Calculated properties

MgZr₄C₃ [R3̄m, No. 166] by DFT-r2SCAN => magnetization M 0.00 Bohr magnetons per atom
BaV₂O₆ [Pbcn, No. 60] by DFT-r2SCAN => magnetization M 0.00 Bohr magnetons per atom
HfNi₁₂Zn₃ [Im3̄m, No. 229] by DFT-PBEsol => magnetization M 0.20 Bohr magnetons per atom
B2 FeCo by OFR2 => magnetization M 2.30 Bohr magnetons per atom [experiment: saturation moment per atom = 2.35 μB (CsCl type (B2), atomically ordered)]
CaZn2N2 [P-3m1] by r2SCAN+rVV10 => magnetization M 0.00 Bohr magnetons per atom
Ca₂LaGa₄ [Immm, No. 71] by DFT-r2SCAN => magnetization M 0.00 Bohr magnetons per atom
Zr3Zn3O [Fd-3m] by r2SCAN+rVV10 => magnetization M 0.05 Bohr magnetons per atom
Bi₂Sn₂Te₅ [P3̄m1, No. 164] by DFT-HSE06 => magnetization M 0.00 Bohr magnetons per atom
Ni₄P₃S₅ [R3, No. 146] by DFT-r2SCAN (remark: the magnetic order is undecided) => magnetization M 0.09 Bohr magnetons per atom
Hg₂GeTe₄ [I4̄, No. 82] by r2SCAN+D4 => magnetization M 0.00 Bohr magnetons per atom
Bi4Ge3O12 [I-43d] by DFT-r2SCAN => magnetization M 0.00 Bohr magnetons per atom
Bi₃Sb₂Te₂ [C2/m, No. 12] by r2SCAN+rVV10 => magnetization M 0.00 Bohr magnetons per atom